Formula; Space group; Case; Functional; Remark; Result
(101̄0)-oriented GaPtTi surface; No. 194; outermost layer PtGa, subsurface 2 Ti; r2SCAN; -; moment within spheres of topmost atoms (Ti) 0.45 μB
(011̄2)-oriented F₆MnSn surface; No. 148; outermost layer F, subsurface 2 F; r2SCAN+U; -; moment within spheres of topmost atoms (Mn) 4.20 μB
(110)-oriented Bi₇C₁₂La₂₁Mn₈ surface; No. 225; outermost layer 2 Bi, subsurface 2 La and 4 La; r2SCAN; -; moment within spheres of topmost atoms (Mn) 3.05 μB
(111)-oriented O₄TiV₂ surface; No. 227; outermost layer half a layer of V, subsurface 4 O; r2SCAN+U; -; moment within spheres of topmost atoms (V) 1.84 μB
(100)-oriented MnNb₂Se₄ surface; No. 12; outermost layer half a layer of Mn, subsurface Se; r2SCAN; -; moment within spheres of topmost atoms (Mn) 4.08 μB
AgFe(SO4)2; C2/m; (001) surface, ending in half a plane of Ag over O; r2SCAN+U; -; moment within spheres of topmost atoms (Fe) 4.02 μB
(011)-oriented CuSeO₄·5H₂O surface; No. 2; outermost layer O (out of OH₂), subsurface 2 H (out of OH₂) and H; r2SCAN+rVV10; -; moment within spheres of topmost atoms (Cu) 0.74 μB
(010)-oriented CsCuSe₃U surface; No. 63; outermost layer Cs, subsurface 2 Se; r2SCAN+rVV10; -; moment within spheres of topmost atoms (U) 2.00 μB
(100)-oriented Si₄Ti₃Y₂ surface; No. 14; outermost layer Si, subsurface Y; r2SCAN; -; moment within spheres of topmost atoms (Ti) 0.28 μB
(110)-oriented BCoF₅ surface; No. 15; outermost layer F, subsurface BF; r2SCAN+U; -; moment within spheres of topmost atoms (Co) 2.58 μB
(0001)-oriented F₆MgRh surface; No. 148; outermost layer half a layer of Mg, subsurface 3 F; r2SCAN; -; moment within spheres of topmost atoms (Rh) 0.54 μB
(101)-oriented Mn₂PrSi₂ surface; No. 139; outermost layer half a layer of Pr, subsurface Mn; r2SCAN; 4f moments left out; moment within spheres of topmost atoms (Mn) 3.71 μB
Rh2O3(II)-type Fe2O3; Pbcn; (100) surface, ending in O over Fe; r2SCAN+U; -; moment within spheres of topmost atoms (Fe) 3.72 μB
(100)-oriented CuO₆Se₂Sr surface; No. 15; outermost layer O, subsurface Se; r2SCAN; -; moment within spheres of topmost atoms (Cu) 0.66 μB
(100)-oriented Al₂IrO₆ surface; No. 136; outermost layer 3 O, subsurface Al₂Ir; r2SCAN; -; moment within spheres of topmost atoms (Ir) 0.93 μB
(100)-oriented beta-B₄NiO₇ surface; -; outermost layer O, subsurface B; r2SCAN+U; -; moment within spheres of topmost atoms (Ni) 1.70 μB